Simulation summary

We ran r2SCAN on Ca2PtGe3 [P6/mmm, no. 191] and found that its total magnetic moment per atom is 0.00 Bohr magnetons per atom.
We ran PBE on KCeNi2As2 [P-3m1, no. 164] and found that its volume is 21.9 Å^3/atom.
We ran r2SCAN+rVV10 with independent particles and HSE06's gap, at long wavelengths on Li2Ge3ON4 [P2_1, no. 4] and found that its independent-particle birefringence Δn in the long-wavelength limit is 0.023 and its n(0) (IPA) is 2.05.
When In2SbTe2 [I4/mmm, no. 139] is calculated with r2SCAN, the lowest of the three principal plasma energies is 4.47 eV and the ratio of the second-largest to the largest principal plasma energy is 1.
We ran PBE, for the best-conducting or the mean polarisation on Y2MgSn2 [P4/mbm, no. 127] (wavelength: 300, thickness: 10) and found that its energy ħω_pl of the lowest plasma resonance (highest-conductivity or mean polarisation) is 12.96 eV.
We ran r2SCAN+rVV10 on double perovskite Ba2YSbO6 [Fm-3m, no. 225] and found that its total magnetic moment per atom is 0.00 Bohr magnetons per atom.
We ran the Bethe-Salpeter equation (on r2SCAN's bands) on Li3GaAl2O6 [C2/m] (gap: G0W0) and found that its BSE-calculated electron–hole binding energy of the lowest-lying spin-singlet exciton is 0.712 eV, its energy separation from S1 to the first bright excitonic state is 0.000 meV, its energy of the first non-dark singlet exciton relative to the lowest singlet is 0.000 meV, its total oscillator strength of the first bright excitonic transition is 1.46 per nm³, its f_osc (first bright exciton, optimal polarization) is 4.4 per nm³ and its singlet–triplet energy gap ΔEST is 364.3 meV.
When Cs2Sn2O3 [I4/mmm, no. 139] is calculated with r2SCAN+rVV10, the DOS effective mass of electrons mde is 1.76 m_0, the m*e along the lightest axis is 0.81 m_0, the largest principal value of the conduction-band effective mass tensor is 0.88 m_0, the vertical energy gap from the conduction band edge to the next band up is 0.18 eV, the valence-band DOS effective mass is 0.50 m_0 and the smallest principal effective mass of holes is 0.55 m_0.
We ran r2SCAN on ThSe2 [Fm-3m, no. 225] and found that its constant-volume dP/dT at room temperature calculated with the r2SCAN functional is 2.44 MPa/K.
When ordered AlI0.5Br0.5 [Cm, no. 8] is calculated with r2SCAN+rVV10, the E_form is -0.42 eV/atom.
When CsGeBrCl2 [Cm, no. 8] is calculated with r2SCAN+rVV10, the ρ is 3.69 g/cm3, the energy above the convex hull of competing phases is 2 meV atom⁻¹ and the cohesive energy (E_coh) is 3.27 eV/atom.
We ran r2SCAN+rVV10 on Sb(TeO3)Br [P3m1, no. 156] and found that its ρ is 5.41 g/cm3, its energy above the convex hull of competing phases is 96 meV atom⁻¹ and its cohesive energy (E_coh) is 3.62 eV/atom.